Simulation summary

Q: What does OFR2 give for a thin film exposing the (110) face of Nb₅Pd₄As₄ (about 7 Å thick, with gold in place of the outermost palladium)?
A: The density of states within about 0.2 eV of the Fermi level is 0.650 states/eV per atom.

Task: estimate the DFT-HSE06 result for Ga₂GeO₅ in Pnnm, #58.
Answer: computed band gap 4.41 eV